Computed values

Crystal	Symmetry	Theory	Minimum O–H interatomic distance [Å]	Minimum C–H interatomic distance [Å]	Minimum C–O interatomic distance [Å]	Minimum N–N interatomic distance [Å]	Minimum C–N interatomic distance [Å]	Minimum Mn–O interatomic distance [Å]
C3H6MnN4O4	Pca21	r2SCAN+rVV10	0.97	1.09	1.26	1.31	1.33	2.13